1. tetragonal tungsten silicide(110) surface, 6.8 Å thick: DFT-PBEsol surface energy γ 2.53 J m-2
2. beta-molybdenum digermanide, neutral C interstitial, 27-site supercell: DFT-PBE largest host-atom relaxation distance 0.237 angstrom